Calculated properties

r2SCAN-D4//rev-vdW-DF2 run on sublimation Ga2(C7H8NO)2(Me)4(s) → Ga2(C7H8NO)2(Me)4(g) (C7H8NO has SMILES CC([O-])c1ccccn1), molecular crystal, space group P2/c, Z = 2 in the primitive cell (remark: the same calculation in rev-vdW-DF2 missed its lab check on differences between like compounds) finished: static sublimation energy without vibrational contributions = 146.4 kJ mol⁻¹, enthalpy of sublimation at 298 K, estimated as the static sublimation energy minus 2RT = 141.5 kJ mol⁻¹, D4 London dispersion contribution to the sublimation energy (no vibrations) = 95.0 kJ mol⁻¹
r2SCAN-D4//rev-vdW-DF2 run on BiBr3 in solid form, molecular crystal, space group P21/c, Z = 4 in the primitive cell (remark: the same calculation in rev-vdW-DF2 missed its lab check on differences between like compounds; the crystal's bond lengths may be wrong, to judge by measurements; the molecule's bonding changes as it leaves the crystal) finished: static sublimation energy without vibrational contributions = 115.3 kJ mol⁻¹, subl. enthalpy (298 K) = 110.5 kJ mol⁻¹, D4 London dispersion contribution to the sublimation energy (no vibrations) = 39.6 kJ mol⁻¹
PBE0-D4//rev-vdW-DF2 run on solid C4H9F3Si (SMILES C[Si](C)(C)C(F)(F)F), molecular crystal, space group P21/m, Z = 2 in the primitive cell (remark: the same calculation in rev-vdW-DF2 missed its lab check on differences between like compounds) finished: static sublimation energy without vibrational contributions = 48.1 kJ mol⁻¹, subl. enthalpy (298 K) = 43.0 kJ mol⁻¹, D4 London dispersion contribution to the sublimation energy (no vibrations) = 45.6 kJ mol⁻¹
r2SCAN-D4//rev-vdW-DF2 run on solid Zr(BH4)4, molecular crystal, space group P-43m, 1 formula unit per primitive cell (remark: the same calculation in rev-vdW-DF2 missed its lab check on differences between like compounds; the crystal has an imaginary mode) finished: static sublimation energy without vibrational contributions = 45.1 kJ mol⁻¹, subl. enthalpy (298 K) = 40.9 kJ mol⁻¹, D4 London dispersion contribution to the sublimation energy (no vibrations) = 32.7 kJ mol⁻¹
r2SCAN+rVV10//rev-vdW-DF2 run on solid Rh(C5H4NO2)(CO)2 (C5H4NO2 has SMILES O=c1ccccn1[O-]), molecular crystal, space group P21/c, Z = 4 in the primitive cell (remark: the same calculation in rev-vdW-DF2 missed its lab check on differences between like compounds) finished: static sublimation energy without vibrational contributions = 118.8 kJ mol⁻¹, enthalpy of sublimation at 298 K, estimated as the static sublimation energy minus 2RT = 113.9 kJ mol⁻¹
rev-vdW-DF2 run on solid Ga2(C4H10N2O2)(iPr)4 (C4H10N2O2 has SMILES CN([O-])CCN(C)[O-]), molecular crystal, space group P-1, Z = 2 in the primitive cell (remark: this method missed its lab check on differences between like compounds; this functional's sublimation energies depend on the pseudopotentials) finished: static sublimation energy without vibrational contributions = 133.1 kJ mol⁻¹, enthalpy of sublimation at 298 K, estimated as the static sublimation energy minus 2RT = 128.2 kJ mol⁻¹, negative of the intermolecular contribution to the lattice energy (−U_inter) = 137.5 kJ mol⁻¹, ΔE_intra (crystal conformation → relaxed gas-phase conformation) = -4.3 kJ mol⁻¹
r2SCAN-D4//rev-vdW-DF2 run on sublimation 1/2 Y2(C4H14NSi2)6(s) → YC12H42N3Si6(g) (C4H14NSi2 has SMILES C[SiH](C)[N-][SiH](C)C), molecular crystal, space group P-1, Z = 2 in the primitive cell (remark: the same calculation in rev-vdW-DF2 missed its lab check on differences between like compounds) finished: static sublimation energy without vibrational contributions = 153.3 kJ mol⁻¹, subl. enthalpy (298 K) = 145.9 kJ mol⁻¹
r2SCAN-D4//rev-vdW-DF2 run on solid Fe(C5H4SiMe3)2 (C5H4SiMe3 has SMILES C[Si](C)(C)c1cc[cH-]c1), molecular crystal, space group P21/c, Z = 2 in the primitive cell (remark: the same calculation in rev-vdW-DF2 missed its lab check on differences between like compounds) finished: static sublimation energy without vibrational contributions = 102.6 kJ mol⁻¹, enthalpy of sublimation at 298 K, estimated as the static sublimation energy minus 2RT = 97.6 kJ mol⁻¹, D4 London dispersion contribution to the sublimation energy (no vibrations) = 77.2 kJ mol⁻¹
PBE0-D4//rev-vdW-DF2 run on sublimation Cu2(C5H10NSe2)4(s) → Cu2(C5H10NSe2)4(g) (C5H10NSe2 has SMILES CCN(CC)C(=[Se])[Se-]), molecular crystal, space group P21/c, Z = 2 in the primitive cell (remark: the same calculation in rev-vdW-DF2 missed its lab check on differences between like compounds) finished: static sublimation energy without vibrational contributions = 254.4 kJ mol⁻¹, enthalpy of sublimation at 298 K, estimated as the static sublimation energy minus 2RT = 249.5 kJ mol⁻¹, D4 London dispersion contribution to the sublimation energy (no vibrations) = 237.6 kJ mol⁻¹
r2SCAN+rVV10//rev-vdW-DF2 run on solid Ta(C5H15N2Si)2(C7H7)(NtBu) (C5H15N2Si has SMILES CN(C)[N-][Si](C)(C)C, C7H7 has SMILES [CH2-]c1ccccc1), molecular crystal, space group P21/c, 4 formula units per primitive cell (remark: the same calculation in rev-vdW-DF2 missed its lab check on differences between like compounds) finished: static sublimation energy without vibrational contributions = 150.7 kJ mol⁻¹, enthalpy of sublimation at 298 K, estimated as the static sublimation energy minus 2RT = 145.8 kJ mol⁻¹
PBE0-D4//rev-vdW-DF2 run on SbF3 in solid form, molecular crystal, space group Ama2, 2 formula units per primitive cell (remark: the same calculation in rev-vdW-DF2 missed its lab check on differences between like compounds; the crystal's bond lengths may be wrong, to judge by measurements) finished: static sublimation energy without vibrational contributions = 112.7 kJ mol⁻¹, subl. enthalpy (298 K) = 109.2 kJ mol⁻¹, D4 London dispersion contribution to the sublimation energy (no vibrations) = 48.5 kJ mol⁻¹
rev-vdW-DF2 run on solid Ti(C18H15As)Cl4 (C18H15As has SMILES c1ccc([As](c2ccccc2)c2ccccc2)cc1), molecular crystal, space group P21/c, 4 formula units per primitive cell (remark: this method missed its lab check on differences between like compounds; this functional's sublimation energies depend on the pseudopotentials) finished: static sublimation energy without vibrational contributions = 149.7 kJ mol⁻¹, enthalpy of sublimation at 298 K, estimated as the static sublimation energy minus 2RT = 144.8 kJ mol⁻¹, negative of the intermolecular contribution to the lattice energy (−U_inter) = 155.1 kJ mol⁻¹, ΔE_intra (crystal conformation → relaxed gas-phase conformation) = -5.3 kJ mol⁻¹